{"compound": "a free-standing (010) film of 10 cation layers cut from β (C2/m) Ga2O3", "system": "indexed on a 12.2 × 3.0 × 5.8 Å cell, with 7 H2O taken up on each face per 69 Å² cell", "method": "r2SCAN on r2SCAN+rVV10 geometries", "remark": "the same calculation in r2SCAN+rVV10 missed its lab check", "surface energy (mean of both faces, relative to the crystal and free H2O at 0 K) [J m-2]": -0.5, "adsorption energy per H2O relative to the bare film (negative if favorable) [eV]": -1.247}
{"compound": "vacuum-separated Hf0.5Zr0.5O2 (112) slab containing 8 cation planes and constructed from the tetragonal structure (space group P42/nmc)", "system": "indexed using lattice parameters 3.6, 3.6 and 5.2 Å, alternating planes of hafnium and zirconium, uptake of 1 H2O per 37 Å² cell on each face", "method": "r2SCAN on r2SCAN+rVV10 geometries", "remark": "the same calculation in r2SCAN+rVV10 missed its lab check; it may have no barrier to the lower form; only metastable", "surface energy (mean of both faces, relative to the crystal and free H2O at 0 K) [J m-2]": 0.7}
{"compound": "free-standing fluorite (Fm-3m) CeO2(110) slab with 8 cation layers", "system": "per face and per 42 Å² cell: 2 O exchanged, each for 2 F", "method": "PBEsol on r2SCAN+rVV10 geometries", "remark": "not checked against measurements", "surface energy (mean of both faces, relative to the crystal and free HF and H2O at 0 K) [J m-2]": -0.2, "energy relative to the bulk cubic (fluorite, Fm-3m) phase and free HF and H2O at 0 K [meV per cation]": -80.1, "reaction energy ΔE_r of the pristine film with HF, releasing H2O, per O replaced by 2 F (negative if favourable) [eV]": -1.821, "absolute value of the vacuum-level discontinuity across the film [eV]": 0.00}
{"compound": "a free-standing (-101) film of 8 cation layers cut from monoclinic (P21/c) HfO2", "system": "at -1.5% biaxial strain, bare", "method": "r2SCAN+rVV10", "remark": "not checked against measurements", "surface energy (mean of both faces, relative to the equally strained crystal) [J m-2]": 1.9, "energy difference ΔE relative to the undeformed monoclinic (P21/c) bulk crystal [meV per cation]": 505.8, "total energy of the uncleaved crystal at matching strain relative to that of undeformed monoclinic bulk (space group P21/c) [meV per cation]": 18.8, "absolute value of the vacuum-level discontinuity across the film [eV]": 0.00}
{"compound": "vacuum-separated ZrO2 (101) slab containing 5 cation planes and constructed from the tetragonal structure (space group P42/nmc)", "system": "2 oxygen per 45 Å² of each face exchanged for 2 fluorine apiece, indices for lattice parameters 3.6, 3.6 and 5.2 Å", "method": "r2SCAN on r2SCAN+rVV10 geometries", "remark": "not checked against measurements", "surface energy (mean of both faces, relative to the crystal and free HF and H2O at 0 K) [J m-2]": -0.3, "total energy referenced to the monoclinic (P21/c) bulk crystal and isolated HF and H2O at T = 0 K [meV per cation]": -17.1, "E(parent bulk) − E(monoclinic P21/c bulk) [meV per cation]": 79.8, "reaction energy ΔE_r of the pristine film with HF, releasing H2O, per O replaced by 2 F (negative if favourable) [eV]": -2.242, "absolute value of the vacuum-level discontinuity across the film [eV]": 0.00}
{"compound": "isolated TiO2(101) slab of 5 cation layers cleaved from bulk anatase (I41/amd)", "system": "clean surface", "method": "PBEsol on r2SCAN+rVV10 geometries", "remark": "not checked against measurements", "surface energy (mean of both faces) [J m-2]": 0.6, "absolute value of the vacuum-level discontinuity across the film [eV]": 0.01}
{"compound": "MoSi2", "space_group": "I4/mmm", "system": "(100) surface, axes: 3.2 × 3.2 × 7.9 Å", "method": "rev-vdW-DF2", "remark": "not checked against measurements", "surface energy [J m-2]": 2.8}
{"compound": "ruthenium metal (Ru)", "space_group": "P63/mmc", "system": "(20-21)-oriented surface, miscut from (10-11), no reconstruction, short first interlayer spacing on the terrace, lowest-energy step-edge termination (PBEsol), minimum coordination number 8 at Ru", "method": "LDA on rescaled PBEsol geometries", "remark": "not checked against measurements", "surface energy [J m-2]": 3.6}